{"formula": "In7PAs6", "sg": "R3", "xc": "PET-OMat-S (machine-learned potential)", "lowest zone-center optical phonon frequency (negative if imaginary) [cm⁻¹]": 56.46}
{"formula": "hexagonal K3Sb", "xc": "CHGNet 0.3.0+D3(BJ) (machine-learned potential)", "lowest zone-center optical phonon frequency (negative if imaginary) [cm⁻¹]": 32.45}
{"formula": "antifluorite Li2S", "sg": "Fm-3m", "case": "+1% biaxial strain in the (001) plane", "xc": "AM05", "lowest zone-center optical phonon frequency (negative if imaginary) [cm⁻¹]": 313.5, "average high-frequency dielectric constant": 3.859, "orientationally averaged refractive index in the long-wavelength limit": 1.964, "signed birefringence (nε − nω)": -0.003}
{"formula": "ZrSnS4", "sg": "Imma", "case": "on the lattice of TiSnS4", "xc": "MACE-MPA-0 (machine-learned potential)", "lowest zone-center optical phonon frequency (negative if imaginary) [cm⁻¹]": 48.28}